Computed values

r²SCAN+rVV10 gives amorphous Ga89Sn11 oxide (remark: a learned potential made the glass) an average Ga Born effective charge Z* of 2.99 e, an average O Born effective charge Z* of -1.99 e and an average Sn Born effective charge Z* of 3.98 e.